Calculated properties

Compound & Symmetry & System & Method & Result \\
\hline
ordered CuIn0.5Al0.5Te2 & I-42m & (103) surface, half a plane of Cu termination above Te & r²SCAN+rVV10 & mean surface energy 0.55 J/m²; mean tensile surface stress averaged over directions 0.2 N/m \\
cubic K2Sn2O3 & - & (211) surface, O (out of KSnO) termination above Sn and, on the other side, KSn (out of KSnO) termination above 2 O & DFT (r2SCAN) & mean surface energy 0.58 J/m²; empty surface states below conduction bottom 0.93 eV; mean tensile surface stress averaged over directions -0.1 N/m \\
HfZr3N & Pmn21 & (100) surface, ending in 2 Zr over HfZrN and, on the other side, ending in HfZrN over 2 Zr & DFT (r2SCAN) & mean surface energy 2.09 J/m²; mean tensile surface stress averaged over directions 2.1 N/m \\
LaMo6Se4S4 & P1 & (010) surface, La termination above S and, on the other side, Se termination above Mo & DFT (r2SCAN) & mean surface energy 0.72 J/m²; mean tensile surface stress averaged over directions -2.3 N/m \\